{"formula": "bare (111)-oriented platinum surface", "case": "O atom (in ClMoO2; bonded to Mo) of the adsorbed product of the step MoO2Cl2 → MoO2Cl* + Cl*, coverage 0.94 × 10¹⁴ cm⁻²", "xc": "r2SCAN on r2SCAN+rVV10 geometries", "remark": "the program warned about the relaxation's electronic state; the product may have lower forms", "ground-state QTAIM charge of O [e]": -0.77, "Q_Bader of O (final state, incl. core-hole charge) [e]": -0.56, "number of electrons gained by the adsorbate on core-hole formation from Bader analysis, which overestimates the charge transfer": 0.81}
{"formula": "quartz (SiO2)", "sg": "P3221", "case": "oxygen monovacancy adjacent to an oxygen monovacancy, charge +2, atom: O with 3 Si at 1.77 to 1.81 Å, 1.8 Å from the defect", "xc": "r2SCAN", "remark": "the vacancy's electrons may be shared out unevenly", "O Bader charge q (ground state) [e]": -1.65, "Bader charge difference Δq of O (defective minus pristine crystal) [e]": -0.03}
{"formula": "bare, unpassivated NiSi(010) (space group No. 62, Pnma setting, b shortest)", "case": "O atom (in O3Ru; bonded to Ru, and to Si and Ni of the surface) of reacted RuO4 (split into O3Ru (on Ni and Si) and O (on Si)), coverage 0.89 × 10¹⁴ cm⁻²", "xc": "r2SCAN on r2SCAN+rVV10 geometries", "remark": "the thin slab distorts; the surface is metastable, as it has a lower form; other products may be lower", "ground-state QTAIM charge of O [e]": -1.32, "Q_Bader of O (final state, incl. core-hole charge) [e]": -0.86, "number of electrons gained by the adsorbate on core-hole formation from Bader analysis, which overestimates the charge transfer": 0.66}
{"formula": "bare GaN(10-10)", "case": "O atom (bonded to H and C, and to Ga of the surface; donating an H bond to N) of intact adsorbed EtOH, coverage 1.01 per nm²", "xc": "r2SCAN on r2SCAN+rVV10 geometries", "remark": "at best metastable, as a reacted form is lower", "ground-state QTAIM charge of O [e]": -1.22, "Q_Bader of O (final state, incl. core-hole charge) [e]": -0.73, "number of electrons gained by the adsorbate on core-hole formation from Bader analysis, which overestimates the charge transfer": 0.29}
{"formula": "ZrHfO4", "sg": "Pc", "case": "carbon substituting for oxygen adjacent to an oxygen monovacancy, orthorhombic (polar), alternately stacked (001) planes of Hf and Zr, defect charge +2, first site: O–Hf 2.04–2.14 Å (×2) and O–Zr 2.17 Å (×1), second site: O–Zr 2.03–2.16 Å (×2) and O–Hf 2.13 Å (×1)", "xc": "r2SCAN", "Q_O (Bader, single atom at r = 3.2 Å from the defect centre) [e]": -1.35, "O Bader charge averaged over 2 atoms located 3.3 Å from the center of the defect [e]": -1.35, "Q_O (Bader, single atom at r = 3.4 Å from the defect centre) [e]": -1.33, "Q_Zr (Bader, single atom at r = 3.6 Å from the defect centre) [e]": 2.64, "Q_O (Bader, single atom at r = 3.6 Å from the defect centre) [e]": -1.33, "Q_Zr (Bader, single atom at r = 3.8 Å from the defect centre) [e]": 2.63}
{"formula": "hydroxylated α-Al2O3(0001) surface with 15.3 bridging OH groups per nm²", "case": "surface O atom (bonded to H and 2 Al, and to Si of the adsorbate; donating 2 H bonds to O; 0.1 Å above the adsorbate-free surface's top heavy atom) beside intact adsorbed SiF2, coverage 0.73 × 10¹⁴ cm⁻²", "xc": "r2SCAN on r2SCAN+rVV10 geometries", "ground-state QTAIM charge of O [e]": -1.56, "Q_Bader of O (final state, incl. core-hole charge) [e]": -0.97}
{"formula": "Ru(0001) with a quarter monolayer of atomic oxygen adsorbed at hcp hollows in a (2×2) arrangement", "case": "O atom (bonded to C, and to Ru of the surface) of intact adsorbed tBuCOOH, coverage 0.99 × 10¹⁴ cm⁻²", "xc": "r2SCAN on r2SCAN+rVV10 geometries", "ground-state QTAIM charge of O [e]": -1.21, "Q_Bader of O (final state, incl. core-hole charge) [e]": -0.74, "number of electrons gained by the adsorbate on core-hole formation from Bader analysis, which overestimates the charge transfer": 0.49}
{"formula": "monoclinic ZrO2", "sg": "P21/c", "case": "F on O's site, charge +1, on the O site with 3 Zr at 2.05 to 2.16 Å", "xc": "r2SCAN", "O Bader charge averaged over 2 atoms located 2.9 Å from the center of the defect [e]": -1.35, "Q_O (Bader, single atom at r = 3.0 Å from the defect centre) [e]": -1.36, "Q_O (Bader, single atom at r = 3.3 Å from the defect centre) [e]": -1.36, "Q_O (Bader, single atom at r = 3.6 Å from the defect centre) [e]": -1.35, "Q_Zr (Bader, single atom at r = 3.7 Å from the defect centre) [e]": 2.66, "Q_O (Bader, single atom at r = 4.0 Å from the defect centre) [e]": -1.34}
{"formula": "OH-covered 4H-SiC (0001) face (one OH per topmost silicon atom)", "case": "surface O atom (bonded to Si, and to Hf of the adsorbate; level with the adsorbate-free surface's top heavy atom) beside the adsorbed product of the step O-H* + Hf(NMe2)4 → O-Hf(NMe2)3* + HNMe2, coverage 1.02 × 10¹⁴ cm⁻²", "xc": "r2SCAN on r2SCAN+rVV10 geometries", "remark": "an idealized termination; the product may have lower forms", "ground-state QTAIM charge of O [e]": -1.49, "Q_Bader of O (final state, incl. core-hole charge) [e]": -0.87}
{"formula": "rutile SnO2", "case": "gallium substituting for tin adjacent to tantalum substituting for tin, charge 0, atom: O with 1 Ta at 1.93 Å, 1 Sn at 2.08 Å and 1 Ga at 2.16 Å, 1.9 Å from the defect", "xc": "r2SCAN", "O Bader charge q (ground state) [e]": -1.24, "Bader charge difference Δq of O (defective minus pristine crystal) [e]": 0.05}
{"formula": "O-terminated TiN(111) (1 ML of O on the sites of the next N layer, with H on one third of the O atoms)", "case": "surface O atom (bonded to 3 Ti, and to Al of the adsorbate; level with the adsorbate-free surface's top heavy atom) beside intact adsorbed AlMe3, coverage 1.08 × 10¹⁴ cm⁻²", "xc": "r2SCAN on r2SCAN+rVV10 geometries", "remark": "an idealized termination", "ground-state QTAIM charge of O [e]": -1.42, "Q_Bader of O (final state, incl. core-hole charge) [e]": -0.90}
{"formula": "bare (111)-oriented rhodium surface", "case": "O atom (in CO; bonded to C) of the adsorbed product of the step Ru(dmbd)(CO)3 → Ru(dmbd)(CO)2* + CO* (dmbd = 2,3-dimethylbutadiene), coverage 1.01 × 10¹⁴ cm⁻²", "xc": "r2SCAN on r2SCAN+rVV10 geometries", "remark": "the product may have lower forms", "ground-state QTAIM charge of O [e]": -1.13, "Q_Bader of O (final state, incl. core-hole charge) [e]": -0.74, "number of electrons gained by the adsorbate on core-hole formation from Bader analysis, which overestimates the charge transfer": 0.90}